First-principles data

Rb2K2HClBr2 (P2/m, No. 10) by r2SCAN meta-GGA (remark: doubtful) → mean electron mass 0.84 m_e
BaScAuTe3 (barium scandium gold telluride) (P21/m, No. 11) by HSEsol → mean electron mass 0.41 m_e
ZrSnSe4 (zirconium tin selenide) (P21/m, No. 11), two-dimensional crystal, 1-layer by r2SCAN+D3(BJ) → mean electron mass 0.59 m_e
Sr2OPo (P4/nmm, No. 129) by r2SCAN+D3(BJ) → mean electron mass 0.34 m_e